Simulation summary

| Crystal | Symmetry | System | Functional | Remark | Result |
|---|---|---|---|---|---|
| cubic scandium trialuminide | Pm-3m | freestanding NW (wire axis ∥ [111], D = 0.93 nm), longitudinal transport at 300 K, one 28-atom Al21Sc7 unit per period | PBEsol on rescaled r2SCAN geometries | not checked against measurements; the k-mesh may miscount a channel; run without spin, though it may be magnetic | ballistic conductance (Fermi level shifted by -0.2 eV) 3.66 G₀; ballistic conductance (Fermi level shifted by -0.1 eV) 1.74 G₀; ballistic conductance (Fermi level shifted by +0.1 eV) 1.55 G₀; ballistic conductance (Fermi level shifted by +0.2 eV) 2.86 G₀ |
| non-crystalline In–Ga–Zn oxide with [In]:[Ga]:[Zn] = 3:1:2 | - | Zn atom (bonded to 4 O at 1.96 to 2.04 Å), defect-free, melt-quenched sample 4 | LAK on r2SCAN geometries | such values missed their lab check; a learned potential made the glass | quadrupole coupling C_Q of ⁶⁷Zn 17.3 MHz |
| beta-silicon nitride | - | Rh-for-Si substitution, net spin moment: 0 μB for charge -3, 1 μB for charge -4 | DD-r2SCAN | one charge is never the lowest (negative U); the spin is unsure; an unsure charge correction; such values missed their lab check | vertical emission energy if radiative (electron capture at charge -3) 0.79 eV; vertical photoionization energy (electron release from charge -4) 2.93 eV; vertical emission energy if radiative (hole capture at charge -4) 4.02 eV; vertical photoionization energy (hole release from charge -3) 6.16 eV |
| Nb2O5 (amorphous) | - | one Ar atom, at rest in the deepest energy well of a single cell, centered 2.61 Å from the closest atom of the undisturbed matrix, with a closest contact of 2.77 Å between Ar and O | r2SCAN+rVV10 | a learned potential made the glass | Bader charge of Ar -0.01 e; largest displacement of an atom of the glass 0.19 Å; strain energy of the glass 0.14 eV |